Calculated properties

## Ba3Zr2SnO9 (P4/mmm), at a pressure of 4 GPa
rigid-ion Morse (force field) results
V/N: 14.2 Å3/atom

## Sc3BPb (Pm-3m)
MACE-MPA-0 (machine-learned potential) results
longitudinal sound velocity vl (polycrystalline): 4.954 km s⁻¹
isotropic aggregate VS: 3.151 km s⁻¹
θD from elastic constants: 376.3 K

## Ga2AsBi (P3m1), -2% uniaxial strain along [1-100]
PBE results
V/N: 28.2 Å3/atom

## fcc Cu
PBEsol results
mean density of states in a window of roughly ±0.2 eV centred on EF: 0.296 states/eV per atom
mean magnitude of the group velocity on the Fermi surface: 10.98 10⁵ m/s
G_VRH: 58.57 GPa
VRH Young's modulus: 157.0 GPa
elastic constant C11: 204.2 GPa
elastic constant C12: 144.4 GPa
measured: shear modulus = 46.4 GPa (fcc), Young's modulus = 120 GPa (293 K, soft), C11 = 168.4 GPa (fcc), C12 = 121 GPa (fcc, single crystal, 298 K)

## Hg5S3Se2 (R3m), +1% biaxial strain in the (0001) plane
MACE-MPA-0+D3(BJ) (machine-learned potential) results
strain energy: 1.293 meV/atom
mean biaxial stress (tension positive): 0.753 GPa

## C, isolated sheet, +4.8% in-plane uniaxial strain perpendicular to the shortest lattice vector, other dimensions fixed
PET-OMAD-S (machine-learned potential) results
lowest Γ-point phonon frequency excluding acoustic modes (imaginary reported as negative): 886.6 cm^-1

## InGaPSb (Pmm2), (100) biaxial strain, ε = -2.4%
SevenNet-l3i5+D3(BJ) (machine-learned potential) results
strain energy: 9.110 meV/atom
mean biaxial stress (tension positive): -2.288 GPa

## In3GaSb2As2 (Pmm2)
PET-MAD-S 1.6 (machine-learned potential) results
lowest Γ-point phonon frequency excluding acoustic modes (imaginary reported as negative): 42.83 cm^-1